| Crystal | Space group | Case | Method | Density of states within about 0.2 eV of the Fermi level [states/eV per atom] |
|---|---|---|---|---|
| TaMoAs2Cl2 | Cm | -2.4% uniaxial strain along [001] | DFT (LDA) | 0.480 |